* amorphous Al65Zr23Hf6La6 oxide: r2SCAN with HSE06's shift (remark: a learned potential made the glass) calculated Tauc gap 5.57 eV, refractive index at 633 nm 1.864
* melt-quenched amorphous hafnium aluminum tellurium oxide (Hf0.81Al0.08Te0.11O1.96): r2SCAN with HSE06's shift (remark: a learned potential made the glass) calculated Tauc gap 4.52 eV, refractive index at 633 nm 2.095
* melt-quenched amorphous Se-Ge-Sb (32 at.% Ge and 12 at.% Sb, balance Se): r2SCAN with HSE06's shift (remark: a learned potential made the glass; this method failed a lab check: Tauc gap, between like materials) calculated Tauc gap 1.17 eV
* melt-quenched amorphous Sb-Te-Se (27 at.% Te and 15 at.% Se, balance Sb): r2SCAN with HSE06's shift (remark: a learned potential made the glass; this method failed a lab check: Tauc gap, between like materials) calculated Tauc gap 0.410 eV
* melt-quenched amorphous hafnium magnesium titanium oxide (Mg/(Hf+Mg+Ti) = 0.37, Ti/(Hf+Mg+Ti) = 0.13): r2SCAN with HSE06's shift (remark: a learned potential made the glass) calculated Tauc gap 4.51 eV, refractive index at 633 nm 2.019
* melt-quenched amorphous hafnium scandium yttrium oxide (Sc/(Hf+Sc+Y) = 0.44, Y/(Hf+Sc+Y) = 0.12): r2SCAN with HSE06's shift (remark: a learned potential made the glass) calculated Tauc gap 5.42 eV, refractive index at 633 nm 2.083
* melt-quenched amorphous zirconium aluminum scandium oxide (Al/(Zr+Al+Sc) = 0.23, Sc/(Zr+Al+Sc) = 0.23): r2SCAN with HSE06's shift (remark: a learned potential made the glass) calculated Tauc gap 5.23 eV, refractive index at 633 nm 2.079
* melt-quenched amorphous Se-Te-Ge (35 at.% Te and 21 at.% Ge, balance Se): r2SCAN with HSE06's shift (remark: a learned potential made the glass; this method failed a lab check: Tauc gap, between like materials) calculated Tauc gap 1.12 eV
* melt-quenched amorphous aluminum silicon calcium oxide (Si/(Al+Si+Ca) = 0.15, Ca/(Al+Si+Ca) = 0.14): r2SCAN with HSE06's shift (remark: a learned potential made the glass) calculated Tauc gap 5.83 eV, refractive index at 633 nm 1.646
* melt-quenched amorphous Se-Ge-Te (29 at.% Ge and 23 at.% Te, balance Se): r2SCAN with HSE06's shift (remark: a learned potential made the glass; this method failed a lab check: Tauc gap, between like materials) calculated Tauc gap 1.14 eV
* amorphous Ge8Se61S31: r2SCAN with HSE06's shift (remark: a learned potential made the glass; this method failed a lab check: Tauc gap, between like materials) calculated Tauc gap 1.67 eV
* melt-quenched amorphous Te-Ge-S-Si (31 at.% Ge, 17 at.% S and 9 at.% Si, balance Te): r2SCAN with HSE06's shift (remark: a learned potential made the glass; this method failed a lab check: Tauc gap, between like materials) calculated Tauc gap 0.657 eV
* melt-quenched amorphous titanium zinc germanium tantalum oxide (Zn/(Ti+Zn+Ge+Ta) = 0.27, Ge/(Ti+Zn+Ge+Ta) = 0.18, Ta/(Ti+Zn+Ge+Ta) = 0.15): r2SCAN with HSE06's shift (remark: a learned potential made the glass) calculated Tauc gap 4.30 eV, refractive index at 633 nm 2.128
* melt-quenched amorphous titanium tantalum oxide (Ta/(Ti+Ta) = 0.46): r2SCAN with HSE06's shift (remark: a learned potential made the glass) calculated Tauc gap 4.19 eV, refractive index at 633 nm 2.250
* amorphous Ti44Pb15Te41 oxide: r2SCAN with HSE06's shift (remark: a learned potential made the glass) calculated Tauc gap 3.57 eV, refractive index at 633 nm 2.278
* melt-quenched amorphous Te-Se-Ge (29 at.% Se and 23 at.% Ge, balance Te): r2SCAN with HSE06's shift (remark: a learned potential made the glass; this method failed a lab check: Tauc gap, between like materials) calculated Tauc gap 0.905 eV
* amorphous Hf53W28Ge12Ti7 oxide: r2SCAN with HSE06's shift (remark: a learned potential made the glass) calculated Tauc gap 4.10 eV, refractive index at 633 nm 2.003
* melt-quenched amorphous aluminum zirconium hafnium oxide (Zr/(Al+Zr+Hf) = 0.37, Hf/(Al+Zr+Hf) = 0.21): r2SCAN with HSE06's shift (remark: a learned potential made the glass) calculated Tauc gap 5.38 eV, refractive index at 633 nm 1.988
* melt-quenched amorphous Se-Ge-Sb (29 at.% Ge and 22 at.% Sb, balance Se): r2SCAN with HSE06's shift (remark: a learned potential made the glass; this method failed a lab check: Tauc gap, between like materials) calculated Tauc gap 0.934 eV
* melt-quenched amorphous silicon tantalum titanium zirconium oxide (Ta/(Si+Ta+Ti+Zr) = 0.34, Ti/(Si+Ta+Ti+Zr) = 0.2, Zr/(Si+Ta+Ti+Zr) = 0.1): r2SCAN with HSE06's shift (remark: a learned potential made the glass) calculated Tauc gap 4.43 eV, refractive index at 633 nm 1.912
* melt-quenched amorphous indium tin tungsten oxide (Sn/(In+Sn+W) = 0.4, W/(In+Sn+W) = 0.2): r2SCAN with HSE06's shift (remark: a learned potential made the glass) calculated Tauc gap 3.30 eV, refractive index at 633 nm 2.062
* melt-quenched amorphous hafnium lanthanum aluminum oxide (La/(Hf+La+Al) = 0.32, Al/(Hf+La+Al) = 0.11): r2SCAN with HSE06's shift (remark: a learned potential made the glass) calculated Tauc gap 5.49 eV, refractive index at 633 nm 2.039
* melt-quenched amorphous aluminum silicon tantalum oxide (Si/(Al+Si+Ta) = 0.24, Ta/(Al+Si+Ta) = 0.18): r2SCAN with HSE06's shift (remark: a learned potential made the glass) calculated Tauc gap 5.14 eV, refractive index at 633 nm 1.725
* melt-quenched amorphous tantalum hafnium zirconium oxide (Hf/(Ta+Hf+Zr) = 0.29, Zr/(Ta+Hf+Zr) = 0.16): r2SCAN with HSE06's shift (remark: a learned potential made the glass) calculated Tauc gap 4.73 eV, refractive index at 633 nm 2.140